When a Si atom (in Cl5Si2; bonded to 3 Cl and Si) of reacted Si2Cl6 (split into Cl5FSi2 (with F from the slab, on Hf) and Cl (on Hf)) on amorphous HfO2 with 6.7 F atoms/nm² (θ = 0.84 nm⁻²) is calculated with HSE06 ΔSCF on r²SCAN+rVV10 geometries (remark: not checked against measurements; one small patch, and a learned potential made the glass; the surface is metastable, as it has a lower form; other products may be lower), the Si 2p3/2 core-level shift with respect to Si bound to 3 Cl and another Si in gaseous Si2Cl6 is -0.07 eV.
We ran HSE06 hybrid DFT on a substitutional C impurity at the O site paired with a substitutional Mg impurity at the Zr site in monoclinic ZrO2 (most favourable atomic arrangement for each defect charge) (remark: not checked against measurements) and found that its hydrostatic strain-induced shift in formation energy for charge state q = +4 at ΔV/V = -1.5%, with E_F at the valence band maximum is 211 meV, its hydrostatic strain-induced shift in formation energy for charge state q = +4 at ΔV/V = +1.5%, with E_F at the valence band maximum is -281 meV, its change in defect formation energy at -2% biaxial strain in the (001) plane for charge state +4, with the Fermi level at the VBM is -152 meV, its change in defect formation energy at +2% biaxial strain in the (001) plane for charge state +4, with the Fermi level at the VBM is -359 meV, its change in defect formation energy at -1% strain under uniaxial stress along [100], charge state +4, Fermi level at the VBM is -41 meV and its change in defect formation energy at +1% strain under uniaxial stress along [100], charge state +4, Fermi level at the VBM is 11 meV.
When an O atom (bonded to 2 Ga and 1 Zn; 3.68 Å from the defect) at interstitial H (charge -1; as a hydroxyl; nearest metals Zn at 2.3 Å, Ga at 2.3 Å, Ga at 2.4 Å, Ga at 2.7 Å and Ga at 3.0 Å) in amorphous gallium-zinc oxide (5:1 Ga:Zn) is calculated with r2SCAN meta-GGA (remark: not checked against measurements; a learned potential made the glass; metals trap two of the electrons; includes a lasting rearrangement of the glass; without the cell's charged background, about 0.2 eV higher per unit of positive charge; with the core hole its sign may differ), the O 1s binding energy shift without final-state effects, relative to the O average in the defect-free film is 0.21 eV and the initial-state chemical shift of the O 1s XPS binding energy from the same atom's defect-free value is 0.53 eV.
We ran r²SCAN ΔSCF on r²SCAN+rVV10 geometries on an N atom (bonded to 2 C and Zr, and to Si of the surface; one of 2 alike) of intact adsorbed ZrCp(NMe2)3 on clean (010) face of orthorhombic NiSi (Pnma, shortest axis b) (θ = 0.44 nm⁻²) (remark: not checked against measurements; the thin slab distorts; the surface is metastable, as it has a lower form; partly dissociated, with a bond stretched by over 18%) and found that its core-level N 1s binding-energy shift (relative to N bonded to 2 C and Zr in gaseous ZrCp(NMe2)3, a mean over 3 such atoms, after adding the adsorbate-free surface's work function) is 0.86 eV, its initial-state part of the N 1s shift (relative to N bonded to 2 C and Zr in gaseous ZrCp(NMe2)3, a mean over 3 such atoms, after adding the adsorbate-free surface's work function) is 2.85 eV and its final-state (screening) part of the N 1s shift (relative to N bonded to 2 C and Zr in gaseous ZrCp(NMe2)3, a mean over 3 such atoms, after adding the adsorbate-free surface's work function) is -1.99 eV.
We ran r2SCAN meta-GGA on Sc on Sn's site in rutile SnO2 [P42/mnm] (in its lowest form at each charge) (remark: not checked against measurements) and found that its relaxation volume for q = -1, E_F at the VBM is 2.4 Å3, its trace of the relaxation volume tensor for q = -1, E_F at the CBM is -6.2 Å3, its rate of change of the formation energy with equibiaxial tensile strain in (001), charge -1, Fermi level at the top of the valence band is -44 meV/% and its dE_f/dε (uniaxial stress ∥ [100], tensile ε > 0, q = -1, E_F = E_VBM) is -9 meV/%.
We ran ωB97M-V//r²SCAN+rVV10 on the etch reaction CaF2(s) + pyridine(g) → CaF2(py)(g) (py = pyridine) of CaF2 bulk [Fm-3m] (remark: only r2SCAN+rVV10 has a lab check's verdict) and found that its overall ΔE per removed atom is 3.48 eV.
When a Ta interstitial in Si-I (charge state +2, 3 unpaired electrons, free-carrier scattering neglected, defect concentration 1 × 10²⁰ cm⁻³) is calculated with HSE06 (partly with r²SCAN force constants) + T-matrix and Boltzmann transport (remark: the same calculation in r2SCAN missed its lab check on dopants that give free carriers; leaves out scattering by the defect's spin or reorientation), the ⟨τ_ph-def⁻¹⟩ at 1 THz (IFC perturbation only) is 0.020 ns⁻¹, the ⟨τ_ph-def⁻¹⟩ at 1.5 THz (IFC perturbation only) is 0.11 ns⁻¹, the ⟨τ_ph-def⁻¹⟩ at 2 THz (IFC perturbation only) is 0.44 ns⁻¹, the ⟨τ_ph-def⁻¹⟩ at 3 THz (IFC perturbation only) is 6.4 ns⁻¹, the ⟨τ_ph-def⁻¹⟩ at 4 THz (IFC perturbation only) is 87 ns⁻¹ and the ⟨τ_ph-def⁻¹⟩ at 6 THz (IFC perturbation only) is 170 ns⁻¹.
When an ordered monolayer of the thiol C11H24OS (R-SH → RS* + ½ H2, R = 11-hydroxyundecyl) on pristine Ta(110) (4.35 molecules/nm², 1 per cell) is calculated with BEEF-vdW on rev-vdW-DF2 geometries (remark: not checked against measurements), the reaction energy per molecule relative to the uncoated surface and gas-phase molecules (negative = favorable) is -3.29 eV and the φ (uncoated substrate) is 5.01 eV.
We ran r²SCAN+rVV10 on a C atom (in C2H6N; bonded to 3 H and N; one of 2 alike) of the adsorbed product of the step ZrCp(NMe2)3 → Zr(C5H5)(NMe2)2* + NMe2* on clean TiN(100) surface (θ = 0.86 nm⁻²) (remark: the program warned about the relaxation's electronic state; the product may have lower forms) and found that its C-H bond length (min) is 1.09 Å, its maximum C–H bond length is 1.11 Å, its internuclear distance of the carbon-nitrogen bond is 1.44 Å and its vertical offset Δz from the highest non-H atom of the pre-adsorption surface is 2.9 Å.
We ran r²SCAN+rVV10 on a shorted capacitor of wurtzite Al0.67Sc0.33N (0001) on Ti-ended TiN(111) and under W(110) (8 cation planes thick, ordered alloy with zigzag chains of the rarer cation, rock-salt TiN and bcc W strained to fit the film, abrupt single-domain model, polarized away from the top interface) (remark: not checked against measurements; the bottom electrode is strained by up to 5.6%) and found that its normalized out-of-plane polarization P/P_bulk in the middle of the film is 104 %.
We ran optB88-vdW on rev-vdW-DF2 geometries on an ordered monolayer of the amine C12H27N (R-NH2 → RNH2*, R = dodecyl) on bare Ag(111) (3.97 molecules per nm², 2 per cell) (remark: not checked against measurements; noisy by about 0.05 eV) and found that its φ (uncoated substrate) is 4.81 eV.
When a Zn atom (bonded to 4 O; 3.67 Å from the defect) at interstitial H (charge -1; as H on metal; nearest metals Zn at 1.7 Å, Zn at 1.7 Å, Zn at 3.2 Å, Ga at 3.3 Å and Ga at 3.3 Å) in amorphous Ga-Zn oxide (Ga:Zn = 1:1) is calculated with LAK on r²SCAN geometries (remark: such values missed their lab check; a learned potential made the glass; usually not the lowest form at this charge; the sign means little, as η is near 1), the ⁶⁷Zn quadrupolar coupling constant C_Q is 18.6 MHz.
We ran ωB97X-D3(BJ) on the reactant complex of the gas-phase ligand exchange Al(CH3)2Cl + Al(N(CH3)2)3 → Al(N(CH3)2)(CH3)2 + Al(N(CH3)2)2Cl (spin-zero state) and found that its aluminum–chlorine distance for the bond that the reaction cleaves is 2.13 Å, its Al-Cl Mayer bond order (bond broken by the reaction) is 1.13, its aluminum–nitrogen distance for the bond that the reaction cleaves is 1.95 Å, its Al-N Mayer bond order (bond broken by the reaction) is 0.63, its separation of the aluminum and nitrogen atoms between which the reaction forms a bond is 1.92 Å and its Mayer bond order of the new Al–N bond made by the reaction is 0.66.
When HfO2 (polar orthorhombic Pca2₁) doped with Mg on 6.25% of the cation sublattice and charge-balanced by vacancies on 3.12% of O sites ((111) film, 0% biaxial strain, Hf30Mg2O62 SQS cell, homogeneous polarization switching via Pbcm with O crossing the cation planes) is calculated with HSE06 on r²SCAN+rVV10 geometries, the calculated energy gap (at the transition state) is 5.00 eV.
When oxygen vacancy with incorporated nitrogen near the interface of amorphous HfO2 on amorphous SiO2, model 2 (0.3 Å from interface 1 on the amorphous HfO2 side) is calculated with TASK (remark: one site in one model; the glass itself may hold the carrier; the passivant doesn't stay bonded at the defect; includes a wider rearrangement of the stack; its depth differs with its charge; the same calculation in HSE06 missed its lab check), the +5/+4 trap level above the valence band edge of amorphous HfO2 is 0.24 eV and the +4/+1 trap level above the valence band edge of amorphous HfO2 is 0.88 eV.
When outward transport of nitrogen atoms at the ScSi (010) facet terminated by scandium (a, b, c with c < a < b, 10.3 atoms of N per nm² adsorbed (6 per cell), weakest-bound atom's move from its most favourable site 2.15–4.3 Å below the surface to its most favourable site at most 2.15 Å below, the others remaining on the surface) is calculated with rev-vdW-DF2 + harmonic transition-state theory (remark: not checked against measurements; a host atom moved far off its site), the decadic logarithm of the 200 °C rate coefficient in s⁻¹ is -0.3, the decadic logarithm of the 300 °C rate coefficient in s⁻¹ is 2.0 and the decadic logarithm of the 400 °C rate coefficient in s⁻¹ is 3.6.